We ran LAK on RuB (space group P$\bar{6}$m2) (ε$_{biax}$ = +3.6% in the (11$\bar{2}$0) plane) and found that its density of electronic states g(E) within roughly 0.2 eV on either side of the Fermi level is 0.296 states/eV per atom, its average Fermi velocity is 6.310 10⁵ m/s, its strain energy is 51.97 meV atom⁻¹ and its mean biaxial stress (tension positive) is 21.29 GPa.

We ran HSE06 on WCo2Cu (space group I4/mmm) (remark: doubtful: a missing or small moment may come from starting with too little spin, or none) and found that its mean atomic volume is 12 Å3/atom.

When bixbyite In2O3 (space group Ia-3) (+2.4% biaxial strain in the (001) plane, other dimensions held) is calculated with PET-OMAD-S+D3(BJ) (machine-learned potential), the strain energy is 15.91 meV atom⁻¹ and the mean biaxial stress (tension positive) is 7.788 GPa.

We ran HSE12s on GaLi$_{3}$ (space group Fm$\bar{3}$m) and found that its mean atomic volume is 16 Å3/atom.

When Ge$_{2}$BiSbS$_{5}$ (space group Cm) (in the unit cell of Ge$_{2}$BiSbSe$_{5}$) is calculated with PET-MAD-S 1.6 (machine-learned potential) (remark: without LO-TO splitting), the maximum zone-center phonon frequency (no LO-TO splitting) is 324 1/cm.

When AlZn$_{2}$Ti$_{3}$ (space group P4/mmm) is calculated with r²SCAN, the lowest zone-center optical phonon frequency (negative if imaginary) is 113.8 1/cm.

When Zn$_{4}$OTe$_{3}$ (space group P$\bar{4}$3m) (ε$_{biax}$ = -1.5% in the (001) plane) is calculated with HSE06 (remark: doubtful), the computed energy gap is 0.5 eV.

We ran r²SCAN on Nb2N (space group P63/mmc) (on the lattice of Mo2N) and found that its bulk resistivity × MFP, c direction is 25.97 10⁻¹⁶ Ω m².

When Zn$_{3}$Sr$_{2}$BaO$_{6}$ (space group C2) is calculated with PBEsol, the static dielectric constant ε$_{0}$ is 13.

When Ru$_{2}$Si$_{3}$ (space group I4/mmm) (in the unit cell of Ru$_{2}$Al$_{3}$) is calculated with r²SCAN (remark: doubtful: a missing or small moment may come from starting with too little spin, or none), the lowest zone-center optical phonon frequency (negative if imaginary) is 35.16 1/cm.

We ran PET-OMAD-S (machine-learned potential) on Sr2Ag3AuAl6 (space group P-6m2) and found that its mean atomic volume is 20 Å3/atom.

When YSi2 (space group P6/mmm) is calculated with PET-MAD-S 1.6 (machine-learned potential) (remark: without LO-TO splitting), the maximum zone-center phonon frequency (no LO-TO splitting) is 399 1/cm.

We ran PBEsol on MgGeP2 (space group I-42d) (+2.4% uniaxial strain along [001]) and found that its mean atomic volume is 22 Å3/atom.

We ran HSE06 on ZnSrSb (space group C2/m) and found that its lowest zone-center optical phonon frequency (negative if imaginary) is 74.47 1/cm.

We ran LDA on Al$_{2}$TlIn$_{2}$Sb$_{5}$ (space group Imm2) and found that its lowest zone-center optical phonon frequency (negative if imaginary) is 26.06 1/cm.

When AlGaScN$_{3}$ (space group P$\bar{3}$m1) is calculated with PET-OMAD-S (machine-learned potential), the mean atomic volume is 10 Å3/atom.

We ran r2SCAN+D3(BJ) on ZrMoS4 (space group Pm) (+3% biaxial strain in the (001) plane, other dimensions held) and found that its computed energy gap is 0.0 eV.

We ran PBEsol on MgCd$_{2}$S$_{2}$Te (space group P3m1) and found that its ρ$_{calc}$ is 4.506 g/cm³, its mean nearest-neighbour distance is 2.560 Å, its cell parameter a is 4.237 Å, its length of lattice vector c is 10.45 Å and its average of the 4 shortest interatomic distances from the Mg site is 2.590 Å.

When ZnCu$_{2}$Sr$_{2}$O$_{2}$Se$_{2}$ (space group I4/mmm) is calculated with rMS-RPBEl, the mean atomic volume is 17 Å3/atom.

When L12 Pd$_{3}$Ti is calculated with PBEsol, the lowest zone-center optical phonon frequency (negative if imaginary) is 143.4 1/cm.

When ordered Mg$_{0.6}$Zn$_{0.4}$O (space group R$\bar{3}$m) is calculated with PBEsol (remark: without LO-TO splitting), the maximum zone-center phonon frequency (no LO-TO splitting) is 643 1/cm.

We ran PBEsol on NiRuMo$_{2}$ (space group Pmmm) and found that its room-temperature resistivity is 18 μΩ cm.

When In$_{3}$B$_{2}$As$_{5}$ (space group I$\bar{4}$m2) is calculated with PET-MAD-S 1.6 (machine-learned potential), the lowest zone-center optical phonon frequency (negative if imaginary) is 34.81 1/cm.

When PbLi$_{2}$Rb$_{2}$O$_{4}$ (space group C2/m) is calculated with r²SCAN, the hole effective mass (harmonic mean over directions) is 2.216 m₀.

When SnZn$_{3}$O (space group Pm$\bar{3}$m) is calculated with LDA (remark: without LO-TO splitting), the maximum zone-center phonon frequency (no LO-TO splitting) is 271 1/cm.

We ran r²SCAN on ZnSrBaTeO$_{6}$ (space group Cm) and found that its ΔE$_{f}$ is -2.2 eV/atom.

When Cu$_{2}$BaSb$_{2}$ (space group P4/nmm) is calculated with OFR2, the ΔE$_{f}$ is -0.5 eV/atom.

When GeSb2Te4 (space group R3m) (-1% biaxial strain in the (0001) plane) is calculated with LAK, the computed energy gap is 0.2 eV.

When BiMgBaF (space group P4/nmm) (ε$_{biax}$ = -2% in the (001) plane) is calculated with r2SCAN+D3(BJ) (remark: without LO-TO splitting), the maximum zone-center phonon frequency (no LO-TO splitting) is 284 1/cm.

We ran r2SCAN-L on AuMo$_{4}$C$_{2}$As (space group P$\bar{6}$m2) (in the unit cell of Ta$_{4}$AuC$_{2}$As) and found that its density of electronic states g(E) within roughly 0.2 eV on either side of the Fermi level is 0.685 states/eV per atom.

We ran TM on Nb$_{3}$HfP$_{2}$ (space group I4mm) and found that its computed energy gap is 0.0 eV.

We ran r2SCAN+rVV10 on MoCu$_{2}$Br$_{6}$ (space group R$\bar{3}$) and found that its computed energy gap is 0.0 eV.